- amorphous SiOCN with 11% H (modelled as Si40O40N18C10H14), one N2 molecule, at one cell's bottleneck, in a ring of 11 Si, 2 C, 2 N and 7 O atoms, centred 2.24 Å from the nearest atom of the undisturbed glass, closest contact N to H 2.41 Å: transition-state theory on r2SCAN+rVV10 (remark: not checked against measurements; the glass is a bond-switching model; for the intact gas, which may also react with the glass; uncertain by an order of magnitude or more; a real film may be far more permeable) log10 permeability coefficient (mol m⁻¹ s⁻¹ Pa⁻¹) for that cell at 25 °C, dilute gas -18.4, log10 permeability coefficient (mol m⁻¹ s⁻¹ Pa⁻¹) for that cell at 200 °C, dilute gas -17.1, log10 permeability coefficient (mol m⁻¹ s⁻¹ Pa⁻¹) for that cell at 400 °C, dilute gas -16.3